Calculated properties

| formula | space group | case | functional | remark | result |
|---|---|---|---|---|---|
| NbTaC2 | P4/mmm | - | AM05 | - | DOS within ~0.2 eV of EF 0.326 states/eV per atom; average band velocity magnitude at EF 8.747 10⁵ m/s; Voigt–Reuss–Hill shear modulus 212.7 GPa; E_VRH 527.5 GPa; single-crystal elastic constant C11 600.8 GPa; single-crystal elastic constant C12 258.1 GPa |
| ZnHgSTe | P3m1 | - | PBE | - | volume per atom 28 Å³/atom |
| lithium nickel oxide | C2/m | - | PBE | - | average band velocity magnitude at EF 1.445 10⁵ m/s; maximum spin magnetic moment on a single atom 0.717 μ_B |
| Sb2RuCoO6 | P4mm | - | LDA | doubtful | heat of formation -1.2 eV/atom |
| L12 ScIn3 | - | -2.4% uniaxial strain parallel to [111] | PBEsol | - | wavenumber of the lowest-lying optical phonon at the Brillouin zone centre (negative if imaginary) 90.35 1/cm |
| tantalum tetratelluride | P4/mcc | - | PBE | - | single-crystal elastic constant C44 11.82 GPa |
| ordered Ga0.5Al0.5N | P3m1 | (0001) in-plane biaxial strain of +2.4% | PBE+D4 | - | calculated energy band gap 2.2 eV |
| TaNbVSi6 | P2 | - | LDA | - | DOS within ~0.2 eV of EF 0.427 states/eV per atom |